Simulation summary

r2SCAN+rVV10 shifted to the HSE06 gap predicts that In₄IBrCl₂ [P2/m] has a refractive index n along [010] at λ = 589 nm of 2.88, a RI at 589 nm (vibration direction 22° from a) of 2.90 and a RI at 589 nm (13° from the c axis) of 3.07.
r2SCAN+rVV10 shifted to the HSE06 gap gives GaTaOBr4 [C2] a computed energy difference ΔE (absorption onset minus band gap) of 0.47 eV, a photon energy hν at the 10 per micron onset of direct absorption of 2.70 eV, a direct optical absorption coefficient α at λ = 589 nm of 0.00 per μm and an ideal solar conversion efficiency of a 0.5 micron thick PV cell without phonon-assisted absorption of 11.2 %.
r²SCAN predicts that SrPdAl₄ [Pmma] has a B0 of 56 GPa.
r²SCAN predicts that YPt₅Sn₂ [Immm] has a C44 of 44.2 GPa, a C55 of 39.9 GPa and a C66 of 64.9 GPa.